DFT results

Formula  System  Functional  Remark  Result
clean monoclinic HfO2(001) slab  F atom (in F5W; bonded to W, and to Hf of the surface; F-W 2.12 Å, F-surface Hf 2.10 Å) of reacted WF6 (split into F5OW (with O from the slab, on Hf) and F (on Hf)), adsorbed at an areal density of 0.95/nm²  HSE06 ΔSCF on r2SCAN+rVV10 geometries  its lab check passed, but had no case like this; the surface is metastable, as it has a lower form; other products may be lower  BE(F 1s) relative to E_vac of the surface prior to adsorption (single-line experimental calibration) 691.63 eV
amorphous InGaZnO4 of low density (5.53 g/cm³)  O atom (bonded to 2 Ga and 1 Zn; 3.64 Å from the defect) at an O vacancy (charge +2; the missing O was bonded to 1 Ga and 3 Zn; nearest metals Ga at 2.3 Å, Zn at 2.6 Å, Zn at 3.1 Å, Zn at 3.5 Å and Ga at 3.6 Å)  LAK on r2SCAN geometries  such values missed their lab check; a learned potential made the glass  ¹⁷O QCC (C_Q) 4.65 MHz
a-SiO2  reaction Si-O + H2O → Si-OH + H-O of one molecule with one Si-O bond, one site picked for a low-lying product, d(Si–O) = 1.65 Å, ∠Si–O–Si = 157°, attacked Si bound to 4 O, leaving O to 2 Si  rev-vdW-DF2 on r2SCAN+rVV10 geometries  the same calculation in r2SCAN+rVV10 missed its lab check on reaction energies; a learned potential made the glass  reaction energy ΔE referenced to the isolated molecule and the bare glass, negative if favorable -0.68 eV